Computed values

PBE0-D3(BJ)//ωB97X-D3(BJ) predicts that the gas-phase dissociative electron attachment e⁻ + MnCl(CO)5 → Mn(CO)5⁻ + Cl (remark: not checked against measurements; the double hybrid and the other functionals disagree) has a 0 K thermochemical threshold energy of 0.55 eV.